Calculated properties

DFT-r2SCAN run on SrIrPdGa2 [P4/nmm] finished: occupation n_5d per Ir atom = 8.2, iridium 5d band centre (filled states only, Fermi level at zero) = -2.38 eV, occupation n_4d per Pd atom = 9.3, palladium 4d band centre (filled states only, Fermi level at zero) = -3.46 eV, occupation n_4s per Ga atom = 1.3, gallium 4s band centre (filled states only, Fermi level at zero) = -6.62 eV
DFT-r2SCAN run on monoclinic Ta2NiSi2 [C2/m] finished: occupation n_5d per Ta atom = 4.2, tantalum 5d band centre (filled states only, Fermi level at zero) = -3.10 eV, occupation n_3d per Ni atom = 8.9, nickel 3d band centre (filled states only, Fermi level at zero) = -3.03 eV, occupation n_3p per Si atom = 3.0, silicon 3p band centre (filled states only, Fermi level at zero) = -4.77 eV
DFT-r2SCAN run on trigonal Y3Ga5ZrO14 [P321] finished: occupation n_4d per Zr atom = 1.7, normalized first moment of the occupied Zr 4d projected density of states about the VBM = -2.86 eV, occupation n_2p per O atom = 4.9, normalized first moment of the occupied O 2p projected density of states about the VBM = -1.80 eV
DFT-r2SCAN run on tetragonal Ti3ZnIn2 [P4/mmm] finished: occupation n_5p per In atom = 2.5, indium 5p band centre (filled states only, Fermi level at zero) = -3.29 eV
DFT-r2SCAN run on monoclinic Cu2ZnSiSe3S [Cm] finished: occupation n_3d per Cu atom = 9.8, normalized first moment of the occupied Cu 3d projected density of states about the VBM = -1.91 eV, occupation n_3d per Zn atom = 10, normalized first moment of the occupied Zn 3d projected density of states about the VBM = -7.54 eV, occupation n_3p per Si atom = 2.2, occupation n_4p per Se atom = 4.8
DFT-r2SCAN run on monoclinic Ba3Mg7In4 [C2/m] finished: occupation n_5p per Ba atom = 6.0, barium 5p band centre (filled states only, Fermi level at zero) = -13.76 eV, occupation n_5s per In atom = 1.7, indium 5s band centre (filled states only, Fermi level at zero) = -5.37 eV, occupation n_5p per In atom = 3.6, indium 5p band centre (filled states only, Fermi level at zero) = -1.47 eV
DFT-r2SCAN run on orthorhombic La2RhPt9 [Cmmm] finished: occupation n_5d per Pt atom = 8.9, platinum 5d band centre (filled states only, Fermi level at zero) = -3.38 eV
DFT-r2SCAN run on orthorhombic Zr3NbN3 [Cmcm] finished: occupation n_4d per Zr atom = 2.6, zirconium 4d band centre (filled states only, Fermi level at zero) = -3.45 eV, occupation n_4d per Nb atom = 3.8, niobium 4d band centre (filled states only, Fermi level at zero) = -2.40 eV, occupation n_2p per N atom = 4.1, nitrogen 2p band centre (filled states only, Fermi level at zero) = -5.23 eV